DFT results

## CrZr$_{31}$O$_{15}$N$_{33}$ (P1, no. 1)
r2SCAN results
theoretical smallest valence-to-conduction band separation at the same k-point: 0.85 eV

## Bi$_4$W$_2$TeO$_{15}$ (C2/c, no. 15)
r2SCANh results
theoretical smallest valence-to-conduction band separation at the same k-point: 3.24 eV
crystal density: 8.94 g/cm^3
decomposition energy (negative if stable): 3 meV atom⁻¹

## SnSeS (Pnma, no. 62)
HSE06 results
theoretical smallest valence-to-conduction band separation at the same k-point: 0.87 eV

## Cs$_7$SbTe$_2$ (Cmc2$_1$, no. 36)
HSE06 results
theoretical smallest valence-to-conduction band separation at the same k-point: 0.50 eV
theoretical band-gap energy (incl. SOC): 0.34 eV